Formula  Symmetry  Case  Method  Thermopower at 900 K for a doping level of 1e+18 cm⁻³ [μV/K]  Thermopower at 900 K for a doping level of 1e+19 cm⁻³ [μV/K]  Thermopower at 900 K for a doping level of 1e+20 cm⁻³ [μV/K]
monoclinic BaIn2O4  P21/c  n-type conduction  r2SCAN + spin-orbit coupling  -478  -284  -114
Zn4SeS3  P-43m  electrons  HSE06 + spin-orbit coupling  -428  -236  -86